DFT results

1. PdNi5 (P-3m1, no. 164): OFR2 electronic density of states near the Fermi level (within about 0.4 eV) 1.359 states/eV per atom, spin polarization near EF -67.58 %, largest single-site spin moment (m_max) 0.711 μB
2. InAl3P2As2 (Cm, no. 8), (010) facet, thickness t = 6.0 Å: r2SCAN+D3(BJ) ionization energy 5.63 eV